Computed values

| compound | symmetry | case | method | remark | result |
|---|---|---|---|---|---|
| monoclinic ZrO2 | P21/c | Hf on Zr's site next to Nb on Zr's site, charge +1, atom: Nb with 7 O at 1.92 to 2.28 Å, part of the defect | r2SCAN ΔSCF | such values missed their lab check, which had only other elements | Nb 3d XPS chemical shift vs. Nb on the Zr site (q = +1) -0.01 eV; initial-state component of the Nb 3d XPS chemical shift, referenced to niobium substituting for zirconium in the +1 charge state -0.01 eV; core-hole screening contribution to the Nb 3d binding-energy shift with respect to substitutional Nb_Zr with charge +1 0.00 eV |
| monoclinic HfO$_2$ | P2$_1$/c | (Nb$_{\mathrm{Hf}}$–N$_{\mathrm{i}}$) defect complex, charge +2, atom: Nb with 7 O at 2.03 to 2.19 Å and 1 N at 2.07 Å, part of the defect | r2SCAN ΔSCF | such values missed their lab check, which had only other elements | Nb 3d XPS chemical shift vs. Nb on the Hf site (q = +1) -0.11 eV; initial-state component of the Nb 3d XPS chemical shift, referenced to niobium substituting for hafnium in the +1 charge state 0.02 eV; core-hole screening contribution to the Nb 3d binding-energy shift with respect to substitutional Nb_Hf with charge +1 -0.13 eV |